Computed values

amorphous InGaZnO4 with 6.9 OH per nm², band of the symmetric C-H stretch of CH3 bonded to Al (2 modes per cell) at the reacting site before the step O-H* + O-AlMe2* → (O)2AlMe* + CH4 (earlier: AlMe3 monomer binds at O-H and loses Me as CH4), 1.2 nm² cell
functional: r²SCAN+rVV10
remark: such values missed their lab check in r2SCAN+rVV10; one small patch, and a learned potential made the glass; noisy force constants
harmonic wavenumber of the lowest mode in the band: 2975 cm-1
upper end of the band's harmonic frequency range: 2985 cm-1
harmonic wavenumber ν̃ probed by a surface-normal electric field: 2985 cm-1
harmonic frequency for in-plane polarization: 2978 cm-1

amorphous In-Ga oxide (In:Ga = 1:5), O atom (bonded to 4 Ga; 3.89 Å from the defect) at interstitial H (charge +1; as a hydroxyl; nearest metals Ga at 2.4 Å, Ga at 2.5 Å, Ga at 2.9 Å, In at 3.0 Å and Ga at 3.1 Å)
functional: LAK on r²SCAN geometries
remark: such values missed their lab check; a learned potential made the glass; includes a lasting rearrangement of the glass
¹⁷O quadrupole coupling C_Q (eQV_zz/h): -2.10 MHz

reaction Rh(C2H4)2(acac)* → Rh(C2H4)2* + acac* on Rh(111) precovered with 7.6 CO per nm², 1.57 nm² cell, acac: acetylacetonate
functional: harmonic transition-state theory on RPBE//rev-vdW-DF2
remark: the barrier may be far too high, as the path may not begin at the reactant's lowest pose; DFT didn't follow the whole path; may be too fast, as any rise to the separated fragments isn't counted
log10 of the reactive sticking coefficient at 300 °C, neglecting site blocking by the layer: -38.3

Ti2AlN (P63/mmc), Mg on Ti's site
functional: r²SCAN
remark: not checked against measurements
heat of solution of magnesium (references: bulk Mg and bulk Ti): 1.96 eV

β-gallium(III) oxide, Co substitutional on Ga (Co_Ga), on the Ga site with 6 O neighbours at a mean 2.00 Å, net spin 0 μB at charge 0 and 1 μB at charge -1, in a metastable form at charge -1
functional: DD-r²SCAN + one-dimensional multiphonon theory with HSE06 coupling
remark: the spin is unsure; a lower electronic state was found; a real capture probably passes through an excited state; the host also self-traps holes; other routes probably dominate; such values missed their lab check badly, and real capture can be far faster
direct nonradiative multiphonon hole capture cross section at T = 300 K, initial charge state -1: 4.4e-22 cm²

dissociation of adsorbed NH₃ to adsorbed NH₂ and H on Ir(211) with 1.6 preadsorbed acetylacetonate ligands per nm², 1.82 nm² cell, acac: acetylacetonate
functional: r²SCAN+rVV10//rev-vdW-DF2
remark: the same calculation in rev-vdW-DF2 missed its lab check on clean surfaces' barriers; the layer has a lower arrangement that the search missed; counts from the reactant's rearranged layer; the search may have missed a lower arrangement of the layer; any barrier to entering the layer is left out
transition-state energy relative to the gas-phase reactant: -0.47 eV

polar orthorhombic (Pca21) Hf0.25Zr0.75O2 with Sr on 6.25% of the cation sites and compensating vacancies on 3.12% of the O sites, stress-free, one quasi-random Zr23Hf7Sr2O62 cell
functional: r²SCAN+rVV10
remark: not checked against measurements
mean high-frequency relative permittivity: 4.85

protolytic elimination of CH₄ from Al(CH₃)₃ + PH₃ to form Al(CH₃)₂(PH₂) in the gas phase
functional: transition-state theory with Eckart tunneling on ωB97M-V//ωB97X-D3(BJ)
remark: this method missed its lab check on rates
log10 of the high-pressure-limit rate constant (cm³ molecule⁻¹ s⁻¹) at 100 °C: -26.5
log10 of the high-pressure-limit rate constant (cm³ molecule⁻¹ s⁻¹) at 200 °C: -23.7
log10 of the high-pressure-limit rate constant (cm³ molecule⁻¹ s⁻¹) at 300 °C: -21.9
log10 of the high-pressure-limit rate constant (cm³ molecule⁻¹ s⁻¹) at 400 °C: -20.5

aluminum nitride (P6₃mc, No. 186), cleavage through a sheet of C on N sites in the (10-10) plane, wurtzite structure, 1.62 C per nm² or 1 per 4 primitive cells of the plane, neutral cell, cut between atomic planes 1.79 Å apart, with Al and N outermost on both sides
functional: PBEsol on rescaled r²SCAN geometries
remark: not checked against measurements
rigid ΔW_sep per C atom (doped minus pure crystal): -0.63 eV
rigid-block cohesive strength estimated at the separation of maximum traction in r2SCAN: 41.7 GPa
estimated change in peak cohesive stress (σ_max − σ_max,pure)/σ_max,pure at the r2SCAN peak-traction opening: -1.0 %

the gas-phase dissociative ionization e⁻ + CrCp(OH) → CrCp + OH⁺ + 2 e⁻
functional: r²SCAN-D4//ωB97X-D3(BJ)
remark: not checked against measurements
thermodynamic threshold (T = 0 K): 17.49 eV

amorphous HfO₂ with an unpassivated surface, etch step SF4(g) → 2 F (each on 1 Hf) + SF2 (on 1 O), with the surface's O-Hf formed, and Hf-O and Hf-O parted (SF4 breaking its S-F bond), 1.19 nm² cell
functional: r²SCAN+rVV10
remark: not checked against measurements; a lower path may exist; no saddle was found; one patch of a glass that a learned potential made
activation energy referenced to the starting configuration of the path: 0.00 eV

gas-phase reaction AlMe2(StBu) → AlMe2(SH) + Me2C=CH2
functional: ωB97M-V//PBE0-D3(BJ)
remark: not checked against measurements
ΔrG (298 K, 1 bar): 6 kJ mol⁻¹

initially clean GaAs(110) with 6.7 adsorbed HBr molecules per nm², reaction HBr(g) → HBr(surface, split or whole), 1.35 nm² cell
functional: HSE06//r²SCAN+rVV10
remark: r2SCAN+rVV10 missed its lab check on metals; a rebuilt layer, which a real surface needn't reach
cumulative average reaction energy up to this coverage, starting from zero: -0.95 eV
average ΔE of reaction over the coverage range from 4.4 per nm² to the present coverage: -0.16 eV

HF-assisted hydrolysis of the Si–O bond in the SiO₂ cluster model SiF₃-OSiH₃ in aqueous solution, 3 further explicit waters, etchant at 1 mol/L, associative path
functional: LC-ωPBE-D3(BJ)/SMD//B3LYP-D4
remark: this method missed its lab check; another of the molecules may react from a side branch more easily
overall free-energy barrier ΔG‡ (25 °C, largest climb from the reactants or any earlier minimum): 47.6 kJ mol⁻¹
log10 of the Eyring rate constant per bond (s⁻¹) at 25 °C and 1 M etchant: 4.5

isolated Pd adatom at the A-type step (square microfacet) of Re(0001)
functional: transition-state theory on RPBE with r²SCAN+rVV10's prefactor
remark: the same calculation in r2SCAN+rVV10 missed its lab check on barriers; the prefactor is assumed, and may be tenfold off
interlayer mass-transport rate per path, exchange mechanism, downward, at 25 °C: 0.00072 s⁻¹
interlayer mass-transport rate per path, exchange mechanism, downward, at 100 °C: 0.95 s⁻¹
interlayer mass-transport rate per path, exchange mechanism, downward, at 250 °C: 3500 s⁻¹
interlayer mass-transport rate per path, exchange mechanism, downward, at 400 °C: 330000 s⁻¹

dried amorphous SiO2, with strained, exposed Si and 1.4 free OH per nm², reaction O-H* + Si2Cl6 → O-Si(SiCl3)Cl2* + HCl (first ligand exchange; SiCl3 = trichlorosilyl), 1.45 nm² cell
functional: transition-state theory on HSE06-D3(BJ)//r²SCAN+rVV10 with a CCSD(T) cluster correction
remark: r2SCAN+rVV10 missed its lab check on barriers; may bind too strongly, as part of the slab is held; one patch of a glass that a learned potential made
common logarithm of the rate coefficient in s⁻¹ for reaction from the adsorbed state at T = 100 °C: -2.5
common logarithm of the rate coefficient in s⁻¹ for reaction from the adsorbed state at T = 200 °C: 0.4
common logarithm of the rate coefficient in s⁻¹ for reaction from the adsorbed state at T = 300 °C: 2.3
common logarithm of the rate coefficient in s⁻¹ for reaction from the adsorbed state at T = 400 °C: 3.6

amorphous phase of In-Ga-Zn-O with 5:1:3 cation stoichiometry, O atom (bonded to 3 In; 2.70 Å from the defect) at an O vacancy holding two H (charge 0; as two H on metals; the missing O was bonded to 2 In and 2 Zn; nearest metals In at 2.1 Å, Zn at 2.3 Å, In at 2.4 Å, Zn at 2.6 Å and Zn at 3.7 Å)
functional: HSE06 on r²SCAN geometries
remark: such values missed their lab check; a learned potential made the glass
¹⁷O quadrupole coupling C_Q (eQV_zz/h): 5.15 MHz

N_O near the Al₂O₃/GaN(0001) interface, 1.8 Å into the amorphous Al2O3 from interface 2, the N face, (000-1), of GaN against Al2O3, at a site bonded to 3 Al
functional: HSE06
remark: one site in one model; shallow levels aren't counted; includes a wider rearrangement of the stack; the defect moves or rebonds away from this site
q(EF = E_VBM), GaN: 2 e
stable charge state at the CBM of GaN: -1 e

InP (110) surface, otherwise clean, reaction CH3* → CH2* + H* (decomposition of an adsorbed fragment; the group's H moves to a surface P atom that is three or more bonds from its site, and its C atom bonds to a surface In atom that is two bonds from its site) at two bonded surface atoms (In-CH3 and P-H), 1.47 nm² cell
functional: r²SCAN+rVV10
transition-state interatomic distance of the H–P bond made in the reaction: 1.62 Å
transition-state interatomic distance of the C–In bond made in the reaction: 2.68 Å
transition-state interatomic distance of the C–H bond broken in the reaction: 1.68 Å
lower bound on the size of the imaginary frequency along the reaction coordinate at the TS: 1012 cm-1

amorphous In-Zn-O with In:Zn = 2:1, Zn atom (bonded to 4 O at 1.89 to 2.12 Å), defect-free, quenched sample 6
functional: r²SCAN
remark: such values missed their lab check; a learned potential made the glass
⁶⁷Zn quadrupolar coupling constant C_Q: -29.7 MHz
quadrupolar asymmetry parameter ηQ: 0.68

zinc-doped germanium (Fd-3m) with a substitutional dopant concentration of 3.4×10²⁰ cm⁻³ (0.781 at.%), periodic array of neutral dopants, at the undoped r2SCAN lattice, no spin-orbit coupling, conduction band edge taken at L
functional: r²SCAN
remark: the same calculation in HSE06 missed its lab check
blue shift of the absorption edge of the undoped host at the same hole concentration in jellium: 0.634 eV
optical effective mass for the same hole doping modelled by a uniform neutralising background instead of dopants: 0.288 m_0
unscreened plasma energy Ep of the host crystal with the same hole density compensated by jellium instead of dopant ions: 1.81 eV

baddeleyite (zirconium dioxide), Sr–Nb complex (Sr_Zr–Nb_Zr), charge 0, spin 1/2, about C1 symmetry, nucleus: Zr with 7 O at 2.03 to 2.25 Å, 3.12 Å from the atom with the most spin
functional: DD-PBE0 on HSE06 geometries
remark: this charge is never the stable one; the isotropic part lacks core polarization
b(⁹¹Zr) (axial hf coupling, A∥ = a + 2b): 0.17 MHz

BaTiO₃ (perovskite, 8 f.u. cell, 3 La in place of Ba, 3 Al in place of Ti), one quasi-random cell, stress-free, space group Cm
functional: r²SCAN+rVV10
remark: not checked against measurements
La effective coordination number: 11.6
maximum La displacement from the ideal position: 0.14 Å
average Ti bond length: 1.962 Å
minimum first-shell bond length R_min of Ti: 1.923 Å
Ti effective coordination number: 6
maximum Ti displacement from the ideal position: 0.03 Å

c-silicon, substitutional W dopant (W_Si), charge -1, 1 unpaired electron
functional: r²SCAN
remark: sensitive to a small gap between the defect's levels
k_stretch(W–Si) for the 4 nearest Si atoms: 11.1 eV/Å²